Calculated properties

Crystal  Space group  System  Method  KE(defect H)/KE(mode)  Modal KE fraction (O neighbour, 0.99 Å from defect H)
θ-Al2O3  C2/m  Mg on Al's site next to interstitial H, charge 0, C1 symmetry, local vibrational mode: the highest of 2, mainly a stretch of O-H  DFT-r2SCAN  0.94  0.06